SnSe₃ (space group #1) by r2SCAN+rVV10 → formation energy per atom -0.31 eV atom⁻¹
MnAl₃N₄ (space group #6) by r²SCAN → formation energy per atom -1.25 eV atom⁻¹
K₆Ag₆BrF₂₃ (space group #8) by r²SCAN → formation energy per atom -1.88 eV atom⁻¹
AgZnAlO₃ (space group #160) by r²SCAN → formation energy per atom -1.94 eV atom⁻¹
Sc₂MnB₂ (space group #127) by r²SCAN → formation energy per atom -0.45 eV atom⁻¹
GeS₂ (germanium disulfide) (space group #137), no spin by r2SCAN+rVV10 → formation energy per atom -0.37 eV atom⁻¹ [measured: GeS2 (phase not stated): formation enthalpy -125.4 kJ/mol (298 K)]
MnV4O5 (space group C2/m) by r2SCAN+U → formation energy per atom -2.09 eV atom⁻¹
VAu₂N (space group #12) by r²SCAN → formation energy per atom -0.60 eV atom⁻¹
Sr3Ca5Mn8O24 (space group Pm) by r²SCAN → formation energy per atom -2.60 eV atom⁻¹
CoPb (space group P6/mmm) by r²SCAN → formation energy per atom 0.38 eV atom⁻¹
Ag₂CdGeO₄ (space group #60) by r²SCAN → formation energy per atom -1.09 eV atom⁻¹
Ti₃AuSb₅ (space group #59) by r2SCAN+rVV10 → formation energy per atom -0.39 eV atom⁻¹